Simulation summary

At the r²SCAN+rVV10 level, ZrRhSbSe5 in Pm shows a heat of formation of -0.84 eV atom⁻¹.
According to r2SCAN, GaCu2Ba3 in C2/m has a heat of formation of -0.16 eV atom⁻¹.
According to r2SCAN, Al3SbO6 in Cmc21 has a heat of formation of -2.83 eV atom⁻¹.
According to r²SCAN+U, VAlO3 in R3c has a heat of formation of -2.92 eV atom⁻¹.
According to r²SCAN+rVV10, NbSeF2 in P4/mmm has a heat of formation of -2.35 eV atom⁻¹.
According to r²SCAN+rVV10, ScLiGeS4 in Cmcm has a heat of formation of -1.25 eV atom⁻¹.
At the HSEsol level, BaNaP in P63/mmc shows a heat of formation of -0.84 eV atom⁻¹.
According to r2SCAN, ordered In0.4Al0.6N in P63/mmc has a heat of formation of -0.73 eV atom⁻¹.
At the r²SCAN+rVV10 level, TaCrScO7 in Ima2 shows a heat of formation of -2.71 eV atom⁻¹.
At the r2SCAN level, Th4NiN4 in P4/nmm shows a heat of formation of -1.54 eV atom⁻¹.
According to r2SCAN, CaFeTe2 in R-3m has a heat of formation of -0.81 eV atom⁻¹.
According to r²SCAN+rVV10, TiZr2O6 in P21/c has a heat of formation of -3.65 eV atom⁻¹.
According to r2SCAN, PdSi6 in Pmm2 has a heat of formation of -0.11 eV atom⁻¹.
According to r2SCAN, ZnFe2S4 in I-4 has a heat of formation of -0.62 eV atom⁻¹.
At the r²SCAN+U+rVV10 level, NiFe5In6O18 in P-62m shows a heat of formation of -1.74 eV atom⁻¹.
According to r²SCAN+U, MgMnScO4 in R-3m has a heat of formation of -2.97 eV atom⁻¹.
At the r²SCAN+rVV10 level, La2V5Sb3 in P-3m1 shows a heat of formation of -0.46 eV atom⁻¹.
According to r2SCAN, VTaSrO6 in P21/c has a heat of formation of -3.06 eV atom⁻¹.
According to r2SCAN, In2MgSiN4 in Pmn21 has a heat of formation of -0.71 eV atom⁻¹.
At the r²SCAN+rVV10 level, TaY2Te5 in P-1 shows a heat of formation of -1.16 eV atom⁻¹.
According to r²SCAN+rVV10, BeGeW2Te6 in P21 has a heat of formation of -0.13 eV atom⁻¹.
At the r²SCAN+rVV10 level, TaSnGaS5 in P-1 shows a heat of formation of -0.76 eV atom⁻¹.
According to r²SCAN+rVV10, zirconium(IV) oxide (ZrO2) in P42/nmc has a heat of formation of -3.78 eV atom⁻¹. Experimentally, ZrO2 (phase not stated) has a formation enthalpy of -258.2 kcal/mol, or -3.732 eV/atom (298 K).
According to r²SCAN+rVV10, ordered Hg0.4Cd0.6Se in C2 has a heat of formation of -0.50 eV atom⁻¹.
At the r2SCAN level, GaTi2Si in P4/mbm (treated as non-magnetic) shows a heat of formation of -0.48 eV atom⁻¹.
At the r2SCAN level, strontium scandate (SrSc2O4) in Cmcm (treated as non-magnetic) shows a heat of formation of -3.62 eV atom⁻¹.
At the r²SCAN+rVV10 level, WOSe in P312 shows a heat of formation of -1.34 eV atom⁻¹.
At the r2SCAN level, zinc germanium dinitride (ZnGeN2) in Pmc21 shows a heat of formation of -0.31 eV atom⁻¹.
At the r2SCAN level, PbHgCs2 in Cmcm shows a heat of formation of -0.32 eV atom⁻¹.
At the r2SCAN level, BaCdInBi2 in R-3m shows a heat of formation of -0.55 eV atom⁻¹.
At the r2SCAN level, AlCo4U4Ge in P-4 shows a heat of formation of -0.18 eV atom⁻¹.
According to r2SCAN, Sn3Hf5Ba in C2/m has a heat of formation of -0.36 eV atom⁻¹.